Computed values

* RbHTe in P21/m: HSE06 mean distance from Rb to its 3 nearest neighbours 3.307 Å